Calculated properties

VW2Cr3(101) (#123), film 11.2 angstroms in thickness / OFR2 (remark: doubtful: it includes the strain energy of another functional's geometry) / surface energy: 3.81 J/m2
Mg5HfAg4(110) (#123), film 4.5 angstroms in thickness / r2SCAN meta-GGA / surface energy: 1.03 J/m2